Computed values

crystal, symmetry, expt., theory, remark, ΔH_f [eV per atom]
TaVPt₂Se₈, P1̄, -, optB88-vdW, doubtful: it includes the strain energy of another functional's geometry, -0.49
GdZn2Ge2, I4/mmm, -, r2SCAN, doubtful: it includes the strain energy of another functional's geometry, -0.39
Cu9NTe3, Pm-3m, -, PET-MAD-S 1.6 (machine-learned potential), -, 0.29
ZnMoO4, P2/c, ZnMoO4 (P-1): formation enthalpy -1139.7 kJ/mol, PBEsol, -, -1.88
RuAsP, P2/m, -, HSE06, -, -0.68
Hf2PtS6, R-3, -, rev-vdW-DF2, -, -1.24
molybdenum oxytetrafluoride, C2/c, MoOF4 (P21/c): formation enthalpy -1377 kJ/mol, BEEF-vdW, -, -2.53
Mg2Fe3Ge, R-3m, -, PBEsol, -, -0.08
ordered Sn₁.₅Ge₁.₅C, R3m, -, r2SCAN, -, 0.46
Hf₂ZrV₃N₆, P6̄2m, -, r2SCAN, -, -1.33
LaNiGaSi, Cmcm, -, MACE-MPA-0 (machine-learned potential), -, -0.73
MgGe₂I₆, C2/m, -, PET-OMat-S (machine-learned potential), doubtful: it includes the strain energy of another functional's geometry, -0.70
CaZrTi₂O₇, C2, "CaZrTi2O7 (zirconolite, C2/c): formation enthalpy -3713.8 kJ/mol (298.15 K, oxide melt solution calorimetry)", optB88-vdW, -, -3.53
RbAgPtF₆, P312, -, PBEsol, -, -1.68
InB₃N₄, Amm2, -, MS2, doubtful: it includes the strain energy of another functional's geometry, -0.35
Fe₃CoPtNi, P4mm, -, SevenNet-l3i5 (machine-learned potential), -, -0.13